Simulation summary

crystal	space group	system	functional	remark	result
loss of one H atom from adsorbed CH3N(C)CH2CH2NC to the Al/Co-terminated CoAl(110) surface, leaving CH3N(C)CH2CHNC* and H*	-	-	harmonic transition-state theory on r2SCAN+rVV10//rev-vdW-DF2	the same calculation in rev-vdW-DF2 missed its lab check on barriers; the slab's lower magnetic state isn't used	log10 of the forward rate constant in s⁻¹ at 200 °C 0.1; log10 of the forward rate constant in s⁻¹ at 300 °C 2.4; log10 of the forward rate constant in s⁻¹ at 400 °C 4.1; log10 of the reverse rate coefficient in s⁻¹ per surface site at 300 °C, for unit coverages of the reacting species 1.4
NH2/NH3-terminated AlN(0001) (3:1, one adsorbate on each top Al atom)	-	intact adsorbed AlMe2(OiPr), coverage 1.00 per nm²	r2SCAN on r2SCAN+rVV10 geometries	the slab has an unscreened polarization field	vacuum-level shift upon adsorption (vs. the adsorbate-free surface) 0.74 eV
gaseous Mo(OMe)3	-	name: trimethoxomolybdenum	ωB97M-V//ωB97X-D3(BJ)	not checked against measurements	VIE 7.74 eV; vertical electron affinity (VEA) 0.28 eV; adiabatic electron affinity 0.43 eV; vertical photodetachment energy of the anion 0.51 eV
a shorted capacitor of wurtzite Al0.67Sc0.33N (0001) between Al(111) electrodes	-	16 cation planes thick, ordered alloy with zigzag chains of the rarer cation, fcc Al strained to fit the film, abrupt single-domain model	PBEsol on r2SCAN+rVV10 geometries	the same calculation in HSE06 missed its lab check; an electrode reconstructed	electron injection barrier at the electrode from which the polarization points away 0.68 eV; E_C − E_F at the interface that the polarisation points towards 0.85 eV; hole barrier height for polarization directed away from the interface 2.15 eV; hole barrier height for polarization directed toward the interface 1.98 eV
bare C54-TiSi2(001)	-	surface Ti atom (bonded to 8 Si, and to O of the adsorbate; level with the adsorbate-free surface's top heavy atom) beside intact adsorbed MeOH, coverage 0.64 per nm²	r2SCAN ΔSCF on r2SCAN+rVV10 geometries	its lab check passed, but had no case like this; the thin slab distorts; the surface is metastable, as it has a lower form; its calibration, in a metal, may not carry over	titanium 2p3/2 electron binding energy below the Fermi level after calibration against a single experimental peak 454.02 eV
the aqueous cleavage of the In-O bond of In(OH)2(H2O)-OSi(OH)3 (a cluster model of a silicate of In) by water	-	3 further explicit waters, in pure water, hydrolysis	r2SCAN-D4/SMD//B3LYP-D4	this method missed its lab check; the change with temperature is unreliable; the metal has fewer neighbors than in many solids, so may react far more easily than its film; the metal may hold too few waters; ωB97M-V's barriers on metals are below measured ones; forms with a further bridge, which can be much lower, were left out	log10 k (Eyring, per bond, k in s⁻¹, 80 °C, pure water) 9.0; log10 k (Eyring, per bond, k in s⁻¹, 160 °C, pure water) 9.7
dissociation of adsorbed CH2CC into CHCC* and H* on Si-terminated t-MoSi2(112) (tetragonal)	-	-	rev-vdW-DF2	not checked against measurements	energy change of the surface reaction, each species adsorbed on its own -0.39 eV
an isolated pair of neutral Tc and W atoms	-	lowest electronic state found, relative to the separate atoms	scalar-relativistic Hartree-Fock	not checked against measurements	interaction energy at a separation of 0.8 Å 632.3 eV; interaction energy at a separation of 0.9 Å 372.8 eV; interaction energy at a separation of 1 Å 222.1 eV
4H-carborundum	-	Co incorporated on the Si sublattice (CoSi), 4H polytype, charge -1, spin 2, on the hexagonal site of Si, about Cs symmetry, nucleus: C with 4 Si at 1.87 to 1.89 Å, 4.75 Å from the atom with the most spin, mean of 4 alike	r2SCAN on HSE06 geometries	the ground state is unsure; in a test radical the isotropic part was over 25% off the all-electron value	isotropic ¹³C hyperfine coupling constant 2.47 MHz; dipolar ¹³C hyperfine coupling constant T (A∥ = a_iso + 2T) 0.73 MHz
β-Si3N4(0001) with OH and NH coverages of 6.0 and 6.0 nm⁻²	-	etch step (*N)2(*NH)Si(OH) + H2O(g) → (*N)2Si(OH)2···*NH2 (H2O adding across the Si-N back bond (to *NH)), 1.50 nm² cell	transition-state theory on rev-vdW-DF2//r2SCAN+rVV10	r2SCAN+rVV10 missed its lab check on barriers; the surface is metastable, as it has a lower form	common logarithm of the rate in s⁻¹ per empty site for crossing the barrier from the gas at 1 Torr and 25 °C -21.6; common logarithm of the rate in s⁻¹ per empty site for crossing the barrier from the gas at 1 Torr and 250 °C -11.5; common logarithm of the rate in s⁻¹ per empty site for crossing the barrier from the gas at 1 Torr and 600 °C -6.0; log10(k/s⁻¹) for barrier crossing from the adsorbed state at 25 °C -19.7; log10(k/s⁻¹) for barrier crossing from the adsorbed state at 250 °C -5.9; log10(k/s⁻¹) for barrier crossing from the adsorbed state at 600 °C 1.4
amorphous Al2O3 surface with an OH density of 7.2 nm⁻²	-	reaction O-H* + Mo(PhEt)2 → O-Mo(PhEt)(PhEt·H)* (Mo(PhEt)2 = bis(ethylbenzene)molybdenum) at a full inhibitor layer of bis(dimethylamino)dimethylsilane (bound by SiMe2(NMe2)2 + H* → SiC4H12N* + C2H7N; 1.8 per nm²), less one molecule per cell,, 1.11 nm² cell	r2SCAN+rVV10	not checked against measurements; one patch of a glass that a learned potential made; the slab has a lower form	ΔE, separated reactants → adsorbed products -0.25 eV
N interstitial at the coincidence-lattice interface between RuAl(110) and Ti(0001)	-	one solute atom per 1.26 nm², matched at 10:18 surface cells, rotated by 5.3°, Ti strained by -2.2% and -4.2%	RPBE	not checked against measurements; an idealized interface, with no sites tried inside the Ti	segregation energy for the energetically preferred site, interstitial solute in bulk RuAl as reference (negative = stable segregation) -2.32 eV
H2O/θ-TaN(0001), bare Ta termination	-	coverage 1.12 per nm², intact	r2SCAN+rVV10	this method missed its lab check; the surface is metastable, as it has a lower form; at best metastable, as a reacted form is lower in r2SCAN+rVV10	adsorption energy, defined as E(adsorbate/surface) − E(surface) − E(free adsorbate) -0.93 eV
zinc-blende gallium monoarsenide	F-43m, #216	Ti incorporated on the Ga sublattice paired with a vacancy on the Ga sublattice (TiGa–VGa), in the lowest form on its migration path	HSE06	a rival form or path lies close; the same calculation in r2SCAN missed its lab check	relaxation volume ΔV_rel of the -2 charge state, Fermi energy at the valence band edge -10.1 Å3; relaxation volume in charge state -2 with the Fermi level at the conduction band minimum -47.6 Å3
hydroxylated m-ZrO2(-111) (4.5 bridging OH nm⁻²)	-	reaction O-H* + SiMe3(NMe2) → O-SiMe3* + HNMe2 (first ligand exchange), 1.33 nm² cell	HSE06-D3(BJ)//r2SCAN+rVV10	r2SCAN+rVV10 missed its lab check on barriers	ΔE‡ (from the adsorbed state) 0.62 eV; TS energy vs. separated reactants -0.41 eV; reverse barrier height with respect to the products in their adsorbed state 1.30 eV; ΔE‡_overall, largest rise from any state to a subsequent one, desorption step included 0.62 eV
cubic scandium trialuminide	Pm-3m, #221	bound H–vacancy pair, with the vacancy on the Al site,, H next to 1 Al and 2 Sc	r²SCAN	rough, from a coarse k-mesh	trace of the relaxation volume tensor -0.9 Å3
the reaction RuO(C2H5)F3* → RuOF3* + C2H5* on Ru(0001)	-	-	harmonic transition-state theory on optB88-vdW//rev-vdW-DF2	the same calculation in rev-vdW-DF2 missed its lab check on barriers; further bonds break past the saddle	log10 of the forward rate constant in s⁻¹ at 200 °C 7.3; log10 of the forward rate constant in s⁻¹ at 300 °C 8.3; log10 of the forward rate constant in s⁻¹ at 400 °C 9.1; log10 of the reverse rate coefficient in s⁻¹ per surface site at 300 °C, for unit coverages of the reacting species 6.6
amorphous InGaZnO4 (cooled at 3 K/ps)	-	O atom (neighbours In at 2.02 Å (which has 5 O), In at 2.05 Å (5 O), In at 2.17 Å (5 O); 2.24 Å from the defect) at an O vacancy (charge +2; the missing O was bonded to 3 In; nearest metals In at 2.3 Å, In at 2.6 Å, In at 2.7 Å, Ga at 2.8 Å and Ga at 3.1 Å)	r²SCAN	such values missed their lab check; a learned potential made the glass	C_Q(¹⁷O) 5.81 MHz; EFG asymmetry parameter η 0.36
hydroxylated monoclinic HfO2(-111), with 2.3 terminal OH and 2.3 bridging OH per nm²	-	surface Hf atom (bonded to 6 O, and to N of the adsorbate; 1.8 Å below the adsorbate-free surface's top heavy atom) beside the adsorbed product of the step O-Hf(C5H5)(NMe2)2* + H2O → O-Hf(C5H5)(NMe2)(OH)* + HNMe2 (earlier: HfCp(NMe2)3 binds at O-H and loses NMe2 as HNMe2), coverage 0.76 per nm²	HSE06 ΔSCF on r2SCAN+rVV10 geometries	its lab check passed, but had no case like this; its calibration, in a metal, may not carry over; the product may have lower forms; less sure for a transition metal in a compound	Hf 4f7/2 core-electron binding energy (CEBE) from the adsorbate-free substrate's vacuum level on a scale anchored to one measured line 21.35 eV
CH3OH* dissociation to CH3* and OH* on the mixed Ni/Si termination of NiSi(010) (b < a < c setting)	-	-	rev-vdW-DF2	-	d_TS(C-O), breaking bond 2.13 angstrom; ν_imag of the transition state (magnitude, slab frozen) 358 cm^-1; net Bader charge of the adsorbate at the transition state -0.52 e; zero-point energy contribution to the forward activation barrier -0.14 eV
elementary step C2H6* → C2H5* + H* on the Si-terminated (011) surface of IrSi (axes b < a < c)	-	-	r2SCAN+rVV10//rev-vdW-DF2	the same calculation in rev-vdW-DF2 missed its lab check	reaction barrier measured from the adsorbed reactant 0.86 eV; E_TS relative to the gas-phase reactant 0.56 eV
SiGe (F-43m) at 6.25% Sb occupancy of the Si site (1.5×10²¹ Sb atoms per cm³)	-	ordered alloy, periodic array of neutral dopants, at the undoped r2SCAN lattice, no spin-orbit coupling	LAK on r2SCAN geometries	the same calculation in HSE06 missed its lab check; the sampled k-points may miss some valleys	electron effective mass from the plasma frequency (undoped host in jellium, same n) 0.406 m_e; Drude plasma frequency of the pristine host with the same electron concentration and a uniform compensating background 2.23 eV
process ScH(g) + e⁻ → Sc(g) + H⁺(g) + 2e⁻	-	-	ωB97M-V//ωB97X-D3(BJ)	not checked against measurements; a ground state's spin is unsure; spin-contaminated	reaction threshold energy from thermochemistry at 0 K 15.73 eV
cubic iridium	Fm-3m, #225	interstitial nitrogen paired with off-centre substitutional oxygen on the iridium site, 108-site supercell, 2.36 Å apart, sharing no host neighbours, N beside 3 Ir, O beside 3 Ir	r²SCAN	-	displacement of O from the ideal lattice site 1.23 angstrom